DFT results

We ran r2SCAN+U on monoclinic TiInF4 (No. 15) and found that its magnetic moment is 0.17 μB per atom.

We ran r2SCAN on tetragonal Zn2Au9Sr (No. 141) and found that its states at the Fermi level per eV per atom of its element (Sr 4d) is 0.39, its states at the Fermi level per eV per atom of its element (Au 5d) is 0.086 and its states at the Fermi level per eV per atom of its element (Zn 3d) is 0.005.

When tetragonal Al3BaSi (No. 107) is calculated with r2SCAN, the formation energy is -0.28 eV per atom.

We ran HSE06 on monoclinic TaTi2YO8 (No. 12) and found that its calculated band gap is 3.95 eV.